DFT results

AlTa₅ (P2/m, No. 10) by mBEEF => electronic DOS in a window of about ±0.4 eV centered on the Fermi energy 0.931 states/eV per atom